{"compound": "hexagonal La2O3", "system": "Bi substituting for La, μ_tot(q = +2) = 0 μB, μ_tot(q = +1) = 1 μB", "method": "HISS", "remark": "one charge is never the lowest (negative U); the host also self-traps holes; such values missed their lab check", "vertical luminescence energy for valence-band hole capture, initial defect charge +1 [eV]": 0.18, "vertical valence-band-to-defect transition energy, initial charge +2 [eV]": 4.22}
{"compound": "beryllium and zirconium co-doped GaN, hexagonal BN-like polymorph with planarity enforced, 8.33% and 8.33% of cation sites respectively", "system": "no applied stress, one SQS realization with cell contents Ga40Be4Zr4N48", "method": "r²SCAN+rVV10", "ECN(Ga)": 3.5, "mean bond distance of Ga to its bonded neighbours [Å]": 1.939, "ECN(Be)": 3.0, "mean bond distance of Be to its bonded neighbours [Å]": 1.756, "ECN(Zr)": 4.2, "mean bond distance of Zr to its bonded neighbours [Å]": 2.063}
{"compound": "hydroxylated anatase TiO2(001), with 4.7 terminal OH per nm²", "system": "surface Ti atom (bonded to 5 O, and to N of the adsorbate; 1.6 Å below the adsorbate-free surface's top heavy atom) beside intact adsorbed trisilylamine, coverage 0.78 per nm²", "method": "PBEsol ΔSCF on r²SCAN+rVV10 geometries", "remark": "its lab check passed, but had no case like this; the real surface's full reconstruction is left out; less sure for a transition metal in a compound", "titanium 2p3/2 core-electron binding energy shift (ΔCEBE) from the same level in the substrate [eV]": -0.08}
{"compound": "C", "space_group": "Fd-3m, #227", "system": "Mg on a lattice site complexed with an interstitial H atom, charge +1, spin 1, about C3v symmetry, nucleus: C with 4 C at 1.50 to 1.60 Å and 1 Mg at 1.99 Å, 1.53 Å from the atom with the most spin, mean of 3 alike", "method": "HSE", "¹³C Fermi contact term a [MHz]": -6.41, "axial component b of the carbon-13 hyperfine tensor (A∥ = a + 2b) [MHz]": 1.08, "net spin within the atom's Voronoi cell [electrons]": 0.004, "s-projected spin magnetization within the atom's PAW sphere [electrons]": -0.002, "atomic p spin population ρ_p (PAW sphere) [electrons]": -0.002}